{"compound": "MgY2ZrN4", "space_group": "I-42m, No. 121", "method": "mBEEF", "theoretical smallest direct gap [eV]": 2.846}